formula, system, method, remark, result
bare TiN(100), "surface Ti atom (bonded to 5 N, and to O of the adsorbate; 0.1 Å below the adsorbate-free surface's top heavy atom; one of 4 alike) beside the adsorbed product of the step CCTBA → CO* + C11H10Co2O5* (CCTBA dissociates at its Co-C bond), coverage 0.86 per nm²", r2SCAN ΔSCF on r2SCAN+rVV10 geometries, "its lab check passed, but had no case like this; the product may have lower forms", Ti 2p3/2 binding energy shift relative to the substrate peak 0.29 eV; Ti 2p3/2 initial-state shift vs. the substrate line 0.36 eV; final-state contribution to the Ti 2p3/2 core-level shift relative to the substrate peak -0.07 eV
bare C54-TiSi2(001), "surface Ti atom (bonded to 8 Si, and to N of the adsorbate; 0.1 Å above the adsorbate-free surface's top heavy atom) beside reacted HfCp(NMe2)3 (split into C6H18HfN3 (on Si and Ti) and C5H5 (on Ti)), coverage 0.64 per nm²", RPBE ΔSCF on r2SCAN+rVV10 geometries, "its lab check passed, but had no case like this; the thin slab distorts; the surface is metastable, as it has a lower form; other products may be lower", Ti 2p3/2 binding energy shift relative to the substrate peak 0.55 eV